First-principles data

The reaction MoH(C5H5)2* + H2 → MoH2(C5H5)* + CpH on amorphous SiO2 with 4.1 OH per nm², carrying the product of O-H* + MoCp2H2 → O-MoH(C5H5)2* + H2 (supercell area of 1.45 nm²) was studied in optB88-vdW//r2SCAN+rVV10 (remark: not checked against measurements; from a constrained structure, not a true saddle; one patch of a glass that a learned potential made; the precursor's own reaction is doubtful; the slab has a lower form), where its E_a from the adsorbed state equals 1.94 eV and its TS energy relative to separated reactants equals 1.78 eV.